We ran detailed balance with unit sticking on rev-vdW-DF2 on CH₃NC(CH₃)NCH₂ on the Al/Rh-terminated (110) surface of RhAl (remark: this method missed its lab check on binding energies) and found that its log10(k_des/s⁻¹) at 200 °C is -7.7, its log10(k_des/s⁻¹) at 300 °C is -3.0 and its log10(k_des/s⁻¹) at 400 °C is 0.2. We ran detailed balance with unit sticking on RPBE//rev-vdW-DF2 on TiBr₄ on Al-terminated Al₃Ti(110) (remark: the same calculation in rev-vdW-DF2 missed its lab check on binding energies; the program warned about an electronic state) and found that its log10(k_des/s⁻¹) at 200 °C is 7.5, its log10(k_des/s⁻¹) at 300 °C is 9.1 and its log10(k_des/s⁻¹) at 400 °C is 10.3. We ran detailed balance with unit sticking on rev-vdW-DF2 on AlBrCl₂ on the Al/Sc-terminated (111) surface of Al₃Sc (remark: this method missed its lab check on binding energies) and found that its log10(k_des/s⁻¹) at 200 °C is -3.7, its log10(k_des/s⁻¹) at 300 °C is -0.2 and its log10(k_des/s⁻¹) at 400 °C is 2.2. When the CH₃CH(CH₃)CH₃/Ru(10-11) adsorption system is calculated with detailed balance with unit sticking on r2SCAN+rVV10//rev-vdW-DF2 (remark: the same calculation in rev-vdW-DF2 missed its lab check on binding energies), the log10(k_des/s⁻¹) at 200 °C is 7.9, the log10(k_des/s⁻¹) at 300 °C is 9.1 and the log10(k_des/s⁻¹) at 400 °C is 10.0. When the SiHCl₃/Mo(321) adsorption system is calculated with detailed balance with unit sticking on rev-vdW-DF2 (remark: this method missed its lab check on binding energies; some starts fell apart, so it may be short-lived), the log10(k_des/s⁻¹) at 200 °C is 7.1, the log10(k_des/s⁻¹) at 300 °C is 8.6 and the log10(k_des/s⁻¹) at 400 °C is 9.6. When the SiH₂Br₂/W(110) adsorption system is calculated with detailed balance with unit sticking on r2SCAN+rVV10//rev-vdW-DF2 (remark: the same calculation in rev-vdW-DF2 missed its lab check on binding energies; some starts fell apart, so it may be short-lived), the log10(k_des/s⁻¹) at 200 °C is -18.0, the log10(k_des/s⁻¹) at 300 °C is -11.9 and the log10(k_des/s⁻¹) at 400 °C is -7.7. We ran detailed balance with unit sticking on rev-vdW-DF2 on cod adsorbed on Al-terminated θ-CuAl2(001) (cod: 1,5-cyclooctadiene) (remark: this method missed its lab check on binding energies) and found that its log10(k_des/s⁻¹) at 200 °C is 4.4, its log10(k_des/s⁻¹) at 300 °C is 6.8 and its log10(k_des/s⁻¹) at 400 °C is 8.3. We ran detailed balance with unit sticking on optB88-vdW//rev-vdW-DF2 on SiCl3OCH(CH3)2 adsorbed on Si-terminated C49-TiSi2(021) (axes a < c < b) (remark: the same calculation in rev-vdW-DF2 missed its lab check on binding energies) and found that its log10(k_des/s⁻¹) at 200 °C is 10.2, its log10(k_des/s⁻¹) at 300 °C is 11.3 and its log10(k_des/s⁻¹) at 400 °C is 12.1. When the CH₂NH/Rh(111) adsorption system is calculated with detailed balance with unit sticking on optB88-vdW//rev-vdW-DF2 (remark: the same calculation in rev-vdW-DF2 missed its lab check on binding energies), the log10(k_des/s⁻¹) at 200 °C is 0.9, the log10(k_des/s⁻¹) at 300 °C is 3.8 and the log10(k_des/s⁻¹) at 400 °C is 5.8. We ran detailed balance with unit sticking on r2SCAN+rVV10//rev-vdW-DF2 on the CH₃NH₂/Ni(111) adsorption system (remark: the same calculation in rev-vdW-DF2 missed its lab check on binding energies) and found that its log10(k_des/s⁻¹) at 200 °C is 4.3, its log10(k_des/s⁻¹) at 300 °C is 6.4 and its log10(k_des/s⁻¹) at 400 °C is 7.8. We ran detailed balance with unit sticking on r2SCAN+rVV10//rev-vdW-DF2 on CH₂CHCCH on the Mo/Si-terminated (110) surface of tetragonal MoSi₂ (remark: the same calculation in rev-vdW-DF2 missed its lab check on binding energies) and found that its log10(k_des/s⁻¹) at 200 °C is -18.1, its log10(k_des/s⁻¹) at 300 °C is -11.5 and its log10(k_des/s⁻¹) at 400 °C is -6.8. When HMe-amd adsorbed on Ni/Si-terminated NiSi(111) (HMe-amd: N,N'-dimethylacetamidine) is calculated with detailed balance with unit sticking on rev-vdW-DF2 (remark: this method missed its lab check on binding energies), the log10(k_des/s⁻¹) at 200 °C is -5.5, the log10(k_des/s⁻¹) at 300 °C is -1.1 and the log10(k_des/s⁻¹) at 400 °C is 2.0. When CH3NH2 adsorbed on Si-terminated NbSi2(10-12) is calculated with detailed balance with unit sticking on rev-vdW-DF2 (remark: this method missed its lab check on binding energies; the surface itself rearranges), the log10(k_des/s⁻¹) at 200 °C is 6.8, the log10(k_des/s⁻¹) at 300 °C is 8.5 and the log10(k_des/s⁻¹) at 400 °C is 9.7. We ran detailed balance with unit sticking on r2SCAN+rVV10//rev-vdW-DF2 on SiH₂Cl₂ on Si-terminated CoSi₂(111) (remark: the same calculation in rev-vdW-DF2 missed its lab check on binding energies) and found that its log10(k_des/s⁻¹) at 200 °C is 12.4, its log10(k_des/s⁻¹) at 300 °C is 12.9 and its log10(k_des/s⁻¹) at 400 °C is 13.2. We ran detailed balance with unit sticking on RPBE//rev-vdW-DF2 on the CH₃NCH₂/Ir(111) adsorption system (remark: the same calculation in rev-vdW-DF2 missed its lab check on binding energies) and found that its log10(k_des/s⁻¹) at 200 °C is 10.2, its log10(k_des/s⁻¹) at 300 °C is 11.6 and its log10(k_des/s⁻¹) at 400 °C is 12.6. We ran detailed balance with unit sticking on r2SCAN+rVV10//rev-vdW-DF2 on surface-bound HN(CH₃)₂ on (210)-oriented HfSi (silicon termination, axial lengths b < c < a) (remark: the same calculation in rev-vdW-DF2 missed its lab check on binding energies) and found that its log10(k_des/s⁻¹) at 200 °C is 0.2, its log10(k_des/s⁻¹) at 300 °C is 3.0 and its log10(k_des/s⁻¹) at 400 °C is 5.0. When CH₃ on Al-terminated Al₃Ta(110) is calculated with detailed balance with unit sticking on r2SCAN+rVV10//rev-vdW-DF2 (remark: the same calculation in rev-vdW-DF2 missed its lab check on binding energies), the log10(k_des/s⁻¹) at 200 °C is -4.1, the log10(k_des/s⁻¹) at 300 °C is -0.8 and the log10(k_des/s⁻¹) at 400 °C is 1.5. When HMe-amd adsorbed on Al/Ni-terminated NiAl(110) (HMe-amd: N,N'-dimethylacetamidine) is calculated with detailed balance with unit sticking on r2SCAN+rVV10//rev-vdW-DF2 (remark: the same calculation in rev-vdW-DF2 missed its lab check on binding energies), the log10(k_des/s⁻¹) at 200 °C is 3.9, the log10(k_des/s⁻¹) at 300 °C is 6.7 and the log10(k_des/s⁻¹) at 400 °C is 8.7. When SiCl₂I₂ adsorbed on Si-terminated MnP-type RhSi(011) (axes b < a < c) is calculated with detailed balance with unit sticking on rev-vdW-DF2 (remark: this method missed its lab check on binding energies), the log10(k_des/s⁻¹) at 200 °C is 8.1, the log10(k_des/s⁻¹) at 300 °C is 9.6 and the log10(k_des/s⁻¹) at 400 °C is 10.5. We ran detailed balance with unit sticking on rev-vdW-DF2 on MoO₂I on Si-terminated Mo₃Si(110) (remark: this method missed its lab check on binding energies) and found that its log10(k_des/s⁻¹) at 200 °C is -30.3, its log10(k_des/s⁻¹) at 300 °C is -21.7 and its log10(k_des/s⁻¹) at 400 °C is -15.6. When the CH₃I/Co(0001) adsorption system is calculated with detailed balance with unit sticking on r2SCAN+rVV10//rev-vdW-DF2 (remark: the same calculation in rev-vdW-DF2 missed its lab check on binding energies), the log10(k_des/s⁻¹) at 200 °C is 4.1, the log10(k_des/s⁻¹) at 300 °C is 5.9 and the log10(k_des/s⁻¹) at 400 °C is 7.1. We ran detailed balance with unit sticking on rev-vdW-DF2 on PF₃ on Ni-terminated δ-Ni₂Si(100), axes b < a < c (remark: this method missed its lab check on binding energies) and found that its log10(k_des/s⁻¹) at 200 °C is 0.0, its log10(k_des/s⁻¹) at 300 °C is 2.8 and its log10(k_des/s⁻¹) at 400 °C is 4.7. We ran detailed balance with unit sticking on RPBE//rev-vdW-DF2 on atomic F adsorbed on Si-terminated IrSi(011) (axes b < a < c) (remark: the same calculation in rev-vdW-DF2 missed its lab check on binding energies) and found that its log10(k_des/s⁻¹) at 200 °C is -39.1, its log10(k_des/s⁻¹) at 300 °C is -29.7 and its log10(k_des/s⁻¹) at 400 °C is -23.2. When Pt(CH3)3Cp adsorbed on Si-terminated PtSi(011) (axes b < a < c) is calculated with detailed balance with unit sticking on rev-vdW-DF2 (remark: this method missed its lab check on binding energies), the log10(k_des/s⁻¹) at 200 °C is 9.7, the log10(k_des/s⁻¹) at 300 °C is 11.0 and the log10(k_des/s⁻¹) at 400 °C is 11.9.